DFT results

zinc beryllium telluride ZnBeTe2 (I-42d, No. 122), carriers: holes / PBEsol, with HSE06's band energies / ρ_acoustic/ρ_total for holes, to the nearest 5% 10 % / hole density-of-states effective mass (HSE06 bands) 0.69 m_e